First-principles data

Task: estimate the DFT (r2SCAN) result for Ca2YNi4Ga2 [C2/m] (remark: metallic, and in good metals electrons carry most of the heat).
Answer: B/G 2.74, longitudinal elastic wave velocity (vl) 4.60 km/s, transverse acoustic velocity 2.28 km/s, average sound velocity 2.56 km/s, θ_Debye 291 K and minimum phonon thermal conductivity 0.74 W/mK

Q: What does DFT (r2SCAN) give for HgSc(CO3)2 [P-1]?
A: The shortest C–O bond length is 1.26 Å, the shortest Sc–O bond length is 2.06 Å and the shortest Hg–O bond length is 2.27 Å.

Task: estimate the DFT (r2SCAN) result for Sc4SnAsTe2 [P2/m].
Answer: shortest Sc–As bond length 2.76 Å, shortest Sc–Sn bond length 2.84 Å and shortest Sc–Te bond length 2.96 Å

Task: estimate the DFT (r2SCAN) result for PtCu2Au3 [C2/m].
Answer: reflectance (λ = 450 nm) 54 %, reflectance (λ = 550 nm) 60 %, reflectance (λ = 633 nm) 65 % and reflectance (λ = 650 nm) 66 %

Q: What does r2SCAN+rVV10 give for β-rhenium tetrachloride?
A: The B/G is 1.42, the longitudinal elastic wave velocity (vl) is 2.71 km/s, the transverse acoustic velocity is 1.63 km/s, the average sound velocity is 1.81 km/s, the θ_Debye is 187 K and the minimum phonon thermal conductivity is 0.40 W/mK.

Q: What does DFT (r2SCAN) give for La3Cu2Ag4 [C2/m]?
A: The interband part of Im ε(ω) at a photon energy of 0.5 eV is 48, the interband part of Im ε(ω) at a photon energy of 0.75 eV is 45, the interband part of Im ε(ω) at a photon energy of 1 eV is 53, the interband part of Im ε(ω) at a photon energy of 1.25 eV is 40, the interband part of Im ε(ω) at a photon energy of 1.5 eV is 16 and the interband part of Im ε(ω) at a photon energy of 2 eV is 6.9.

Task: estimate the r2SCAN+rVV10 result for KSr2Cd2Sb3 [Pnma].
Answer: electron occupation of the 5p subshell per antimony atom 4.7 and centroid of the occupied Sb 5p PDOS (E_VBM = 0) -1.86 eV

Task: estimate the DFT (r2SCAN) result for ZrTiCSe [P6_3mc].
Answer: size of the Ti NMR quadrupolar coupling CQ 4.69 MHz, highest ν_NQR(Ti) 1.01 MHz, electric field gradient Vzz at C 0.34 ×10²¹ V/m², asymmetry parameter η of the C EFG tensor 0.00, electric field gradient Vzz at Se 6.37 ×10²¹ V/m² and asymmetry parameter η of the Se EFG tensor 0.00

Task: estimate the hybrid DFT (HSE06) result for KNaPtH6 [P312].
Answer: theoretical minimum direct band gap 5.32 eV, theoretical energy gap including spin-orbit interaction 4.74 eV and theoretical direct gap Eg,dir with spin-orbit coupling included 5.28 eV

Q: What does r2SCAN+U+rVV10 give for TlHgCoCl5 [C2/c]?
A: The hole eff. mass (c direction) is 1.9 mₑ, the mh* normal to the bc plane is 13 mₑ and the hole effective mass along the b axis is 17 mₑ.

Q: What does DFT (r2SCAN) give for EuZnPH [P6_3mc]?
A: The PDOS(EF) of europium 5d orbitals per eV per atom of Eu is 0.098, the PDOS(EF) of europium 4f orbitals per eV per atom of Eu is 0.64, the PDOS(EF) of zinc 3d orbitals per eV per atom of Zn is 0.002, the PDOS(EF) of phosphorus 3p orbitals per eV per atom of P is 0.036 and the PDOS(EF) of hydrogen 1s orbitals per eV per atom of H is 0.007.

Q: What does hybrid DFT (HSE06) give for half-Heusler LiAlSn [F-43m]?
A: The theoretical minimum direct band gap is 1.70 eV, the theoretical energy gap including spin-orbit interaction is 0.30 eV and the theoretical direct gap Eg,dir with spin-orbit coupling included is 1.54 eV.